Q: What does PBEsol+D3(BJ) give for BGaP2 [#115] (cell parameters taken from InBP2) (remark: doubtful: the gap is so narrow that the bands may be crossed or inverted)?
A: The calculated band gap Eg is 0.04 eV.